Simulation summary

simulated (HF)(H2O)(CH3OH)
functional: counterpoise-corrected MP2/CBS with CCSD(T) correction for pairs and strains
Eb per molecule: 25.6 kJ mol⁻¹

(HF)2(HBr)3
functional: counterpoise-corrected MP2/CBS with CCSD(T) correction for pairs and strains
Eb per molecule: 13.9 kJ mol⁻¹

simulated (HF)2(H2S)
functional: counterpoise-corrected MP2/CBS with CCSD(T) correction for pairs and strains
Eb per molecule: 16.6 kJ mol⁻¹